Within r2SCAN with spin–orbit coupling, hole carriers in tetragonal ZnIn$_2$SnAs$_4$ (I$\bar{4}$2m) (remark: The undoped crystal's own electrons and holes change the coefficient by 10 μV/K or more up to 10¹⁸ per cm³ at 300 K, up to 10¹⁹ at 600 K and up to 10¹⁹ at 900 K, and the second set's often at heavier doping and lower temperature too. Those values, of which some even have their sign reversed, hang on the gap, and on giving electrons and holes the same relaxation time. r2SCAN usually makes a gap too narrow. HSE06 gives these bands a gap of 0.49 eV) is found to have a Seebeck coefficient at 900 K and a carrier concentration of 1e+18 cm⁻³ of -67 uV/K, a Seebeck coefficient at 900 K and a carrier concentration of 1e+19 cm⁻³ of 161 uV/K, a Seebeck coefficient at 900 K and a carrier concentration of 1e+20 cm⁻³ of 242 uV/K and a Seebeck coefficient at 900 K and a carrier concentration of 1e+21 cm⁻³ of 106 uV/K.
Within HSE06 with spin–orbit coupling, hole carriers in rhombohedral SrNb$_2$O$_3$(PO$_4$)$_2$ (R$\bar{3}$m) is found to have a Seebeck coefficient at 900 K and a carrier concentration of 1e+18 cm⁻³ of 820 uV/K, a Seebeck coefficient at 900 K and a carrier concentration of 1e+19 cm⁻³ of 622 uV/K, a Seebeck coefficient at 900 K and a carrier concentration of 1e+20 cm⁻³ of 424 uV/K and a Seebeck coefficient at 900 K and a carrier concentration of 1e+21 cm⁻³ of 224 uV/K.
Electrons as charge carriers in rhombohedral Sr$_3$AgSbO$_6$ (R$\bar{3}$c) was studied in r2SCAN with spin–orbit coupling, where its Seebeck coefficient at 900 K and a carrier concentration of 1e+18 cm⁻³ equals -516 uV/K, its Seebeck coefficient at 900 K and a carrier concentration of 1e+19 cm⁻³ equals -320 uV/K and its Seebeck coefficient at 900 K and a carrier concentration of 1e+20 cm⁻³ equals -142 uV/K.
Within HSE06 with spin–orbit coupling, hole carriers in vacancy-ordered double perovskite K$_2$PtBr$_6$ is found to have a Seebeck coefficient at 900 K and a carrier concentration of 1e+18 cm⁻³ of 775 uV/K, a Seebeck coefficient at 900 K and a carrier concentration of 1e+19 cm⁻³ of 577 uV/K, a Seebeck coefficient at 900 K and a carrier concentration of 1e+20 cm⁻³ of 379 uV/K and a Seebeck coefficient at 900 K and a carrier concentration of 1e+21 cm⁻³ of 185 uV/K.
Within HSE06 with spin–orbit coupling, hole carriers in orthorhombic SrZn(CN$_2$)$_2$ (Cmcm) is found to have a Seebeck coefficient at 900 K and a carrier concentration of 1e+18 cm⁻³ of 740 uV/K, a Seebeck coefficient at 900 K and a carrier concentration of 1e+19 cm⁻³ of 542 uV/K, a Seebeck coefficient at 900 K and a carrier concentration of 1e+20 cm⁻³ of 345 uV/K and a Seebeck coefficient at 900 K and a carrier concentration of 1e+21 cm⁻³ of 161 uV/K.
Holes in Zn2TeSe (Cm) was studied in r2SCAN with spin–orbit coupling, where its Seebeck coefficient at 900 K and a carrier concentration of 1e+18 cm⁻³ equals 621 uV/K, its Seebeck coefficient at 900 K and a carrier concentration of 1e+19 cm⁻³ equals 424 uV/K, its Seebeck coefficient at 900 K and a carrier concentration of 1e+20 cm⁻³ equals 241 uV/K and its Seebeck coefficient at 900 K and a carrier concentration of 1e+21 cm⁻³ equals 98 uV/K.
Within r2SCAN with spin–orbit coupling, electrons as charge carriers in orthorhombic ZnSiAsP (I2$_1$2$_1$2$_1$) is found to have a Seebeck coefficient at 900 K and a carrier concentration of 1e+18 cm⁻³ of -623 uV/K, a Seebeck coefficient at 900 K and a carrier concentration of 1e+19 cm⁻³ of -426 uV/K, a Seebeck coefficient at 900 K and a carrier concentration of 1e+20 cm⁻³ of -238 uV/K and a Seebeck coefficient at 900 K and a carrier concentration of 1e+21 cm⁻³ of -99 uV/K.
Within r2SCAN with spin–orbit coupling, hole carriers in monoclinic BaCuN (C2/c) (remark: The undoped crystal's own electrons and holes change the coefficient by 10 μV/K or more up to 10²⁰ per cm³ at 300 K, up to 10²⁰ at 600 K and up to 10²¹ at 900 K, and the second set's often at heavier doping and lower temperature too. Those values, of which some even have their sign reversed, hang on the gap, and on giving electrons and holes the same relaxation time. r2SCAN can close a real gap. HSE06 gives these bands a gap of 0.55 eV) is found to have a Seebeck coefficient at 900 K and a carrier concentration of 1e+18 cm⁻³ of -75 uV/K, a Seebeck coefficient at 900 K and a carrier concentration of 1e+19 cm⁻³ of -73 uV/K, a Seebeck coefficient at 900 K and a carrier concentration of 1e+20 cm⁻³ of -41 uV/K and a Seebeck coefficient at 900 K and a carrier concentration of 1e+21 cm⁻³ of 97 uV/K.
Within r2SCAN with spin–orbit coupling, holes in CaAgScF6 (P42nm) (remark: The holes are so heavy that they may hop rather than move in bands, which the calculation assumes) is found to have a Seebeck coefficient at 900 K and a carrier concentration of 1e+18 cm⁻³ of 830 uV/K, a Seebeck coefficient at 900 K and a carrier concentration of 1e+19 cm⁻³ of 631 uV/K, a Seebeck coefficient at 900 K and a carrier concentration of 1e+20 cm⁻³ of 432 uV/K and a Seebeck coefficient at 900 K and a carrier concentration of 1e+21 cm⁻³ of 229 uV/K.
P-type transport in Ag₆CrSiO₈ (I4₁/amd) was studied in HSE06 with spin–orbit coupling, where its Seebeck coefficient at 900 K and a carrier concentration of 1e+18 cm⁻³ equals -110 uV/K, its Seebeck coefficient at 900 K and a carrier concentration of 1e+19 cm⁻³ equals 388 uV/K, its Seebeck coefficient at 900 K and a carrier concentration of 1e+20 cm⁻³ equals 267 uV/K and its Seebeck coefficient at 900 K and a carrier concentration of 1e+21 cm⁻³ equals 82 uV/K.
Within HSE06 with spin–orbit coupling, holes in wurtzite GaAs (P63mc) is found to have a Seebeck coefficient at 900 K and a carrier concentration of 1e+18 cm⁻³ of 581 uV/K, a Seebeck coefficient at 900 K and a carrier concentration of 1e+19 cm⁻³ of 386 uV/K, a Seebeck coefficient at 900 K and a carrier concentration of 1e+20 cm⁻³ of 208 uV/K and a Seebeck coefficient at 900 K and a carrier concentration of 1e+21 cm⁻³ of 88 uV/K.
Within HSE06 with spin–orbit coupling, electrons as charge carriers in orthorhombic KCuHfS$_3$ (Cmcm) is found to have a Seebeck coefficient at 900 K and a carrier concentration of 1e+18 cm⁻³ of -707 uV/K, a Seebeck coefficient at 900 K and a carrier concentration of 1e+19 cm⁻³ of -509 uV/K, a Seebeck coefficient at 900 K and a carrier concentration of 1e+20 cm⁻³ of -312 uV/K and a Seebeck coefficient at 900 K and a carrier concentration of 1e+21 cm⁻³ of -118 uV/K.
Electrons as charge carriers in alpha-CdP$_2$ was studied in r2SCAN with spin–orbit coupling, where its Seebeck coefficient at 900 K and a carrier concentration of 1e+18 cm⁻³ equals -689 uV/K, its Seebeck coefficient at 900 K and a carrier concentration of 1e+19 cm⁻³ equals -491 uV/K, its Seebeck coefficient at 900 K and a carrier concentration of 1e+20 cm⁻³ equals -295 uV/K and its Seebeck coefficient at 900 K and a carrier concentration of 1e+21 cm⁻³ equals -117 uV/K.
Within r2SCAN with spin–orbit coupling, electrons as charge carriers in trigonal BaSr$_2$MgSi$_2$O$_8$ (P$\bar{3}$m1) is found to have a Seebeck coefficient at 900 K and a carrier concentration of 1e+18 cm⁻³ of -532 uV/K, a Seebeck coefficient at 900 K and a carrier concentration of 1e+19 cm⁻³ of -336 uV/K and a Seebeck coefficient at 900 K and a carrier concentration of 1e+20 cm⁻³ of -158 uV/K.
Electrons as charge carriers in hexagonal KMo$_3$Se$_3$ (P6$_3$/m) was studied in HSE06 with spin–orbit coupling, where its Seebeck coefficient at 900 K and a carrier concentration of 1e+18 cm⁻³ equals -4 uV/K, its Seebeck coefficient at 900 K and a carrier concentration of 1e+19 cm⁻³ equals -4 uV/K, its Seebeck coefficient at 900 K and a carrier concentration of 1e+20 cm⁻³ equals -2 uV/K and its Seebeck coefficient at 900 K and a carrier concentration of 1e+21 cm⁻³ equals -34 uV/K.
Within r2SCAN with spin–orbit coupling, electrons as charge carriers in rhombohedral Ba$_3$In$_4$O$_9$ (R32) is found to have a Seebeck coefficient at 900 K and a carrier concentration of 1e+18 cm⁻³ of -474 uV/K, a Seebeck coefficient at 900 K and a carrier concentration of 1e+19 cm⁻³ of -279 uV/K and a Seebeck coefficient at 900 K and a carrier concentration of 1e+20 cm⁻³ of -112 uV/K.